Computed values

With PET-OMat-S (machine-learned potential), we obtain for TiNb5CN5 (space group P4mm) a min. optical phonon freq. at Γ (imag. as negative) of 49.88 1/cm. With r²SCAN, we obtain for Ag₂H (space group P3̄m1) a min. optical phonon freq. at Γ (imag. as negative) of -165.0 1/cm. With MACE-MPA-0 (machine-learned potential), we obtain for zinc metasilicate (ZnSiO₃) (space group Cm) a min. optical phonon freq. at Γ (imag. as negative) of 69.27 1/cm. Calculations on InGaPSb (space group P3m1) ((0001) biaxial strain, ε = +1.2%) with PET-OMat-S (machine-learned potential) yield a min. optical phonon freq. at Γ (imag. as negative) of 45.44 1/cm.